Simulation summary

non-crystalline SiBCN with 8 atom % H (represented by Si28B24N54C8H10), one CO2 molecule, most stable site in a single supercell, center 2.78 Å from the nearest unperturbed host atom, shortest guest–host distance d(O–H) = 2.21 Å, static by r2SCAN+rVV10 (remark: the glass is a bond-switching model; for the intact gas, which may also react with the glass) → net AIM charge on the molecule -0.05 e, max. bond length (molecule) 1.171 Å, largest single-atom displacement of the glass network 0.20 Å, glass-network distortion energy ΔE_dist 0.02 eV